Calculations on an ordered monolayer of the thiol C12H10S (R-SH → RS* + ½ H2, R = biphenyl-4-yl) on clean gold (111) surface (coverage 3.43 molecules nm⁻², 1 per surface cell) with BEEF-vdW on rev-vdW-DF2 geometries (remark: not checked against measurements; without the metal adatoms that real thiolates bind; without the herringbone reconstruction) yield a ΔE_rxn per molecule (vs uncoated surface + gas, negative if favourable) of -0.56 eV. With BEEF-vdW on rev-vdW-DF2 geometries, we obtain for an ordered monolayer of the phosphonic acid C2H7O3P (R-PO(OH)2 → RPO3H* + H*, R = ethyl, H* on a surface anion) on clean anatase TiO2(101) surface (coverage 5.17 molecules nm⁻², 2 per surface cell) (remark: not checked against measurements; protons moved, so the layer isn't quite the equation's product) a ΔE_rxn per molecule (vs uncoated surface + gas, negative if favourable) of -1.34 eV.